LuPt5 (P6/mmm) by revTPSS (remark: doubtful: it includes the strain energy of another functional's geometry) -> ΔE_f -0.59 eV per atom